Calculated properties

AsO8SbSrZr [Cm] by TM (remark: doubtful: the cell and its end members may not have kept one structure) => E_mix (ref. SrZrAs2O8 and SrZrSb2O8, both C2/m) 65.38 meV/atom